DFT results

SiO2(101) (α-cristobalite, 4.9 single silanols/nm²), band of the wag of SiH2 bonded to I and O (mixed with the bend of OH bonded to Si; one mode per cell) at the reacting site after the step O-H* + SiH2I2 → O-SiH2I* + HI, computational cell 1.6 nm² in area | r2SCAN+rVV10 (remark: not checked against measurements; the product may have lower forms) | absolute IR intensity A per cell (E-field perpendicular to the surface) 42 km/mol
Al(C2H5)I* → AlI* + C2H5* on Al-terminated Al3Ta(110) | harmonic transition-state theory on RPBE//rev-vdW-DF2 (remark: the surface itself rearranges; the saddle has no imaginary mode on a rigid slab) | log10 of the site-normalized backward rate constant in s⁻¹ at unit coverages, 300 °C 10.3
aqueous cleavage of the Sn-O bond of Sn(CH3)(OH)2-OSn(OH)2CH3 (a cluster model of a tin-oxo resist) by OH⁻, 3 additional explicit water molecules, 1 M etchant, hydrolysis | ωB97M-V/C-PCM//B3LYP-D4 (remark: this method missed its lab check; includes the metal's uptake of water; the metal may hold too few waters; forms with a further bridge, which can be much lower, were left out) | complexation free energy at 25 °C (reactant complex minus separated reactants) -77.1 kJ/mol | ΔG(separated reactants → product complex) at 25 °C -48.5 kJ/mol
gaseous TiF4(PMe3)⁻, doublet, anion of: tetrafluoro(trimethylphosphine)titanium | ωB97X-D3(BJ) | ZPVE 3.318 eV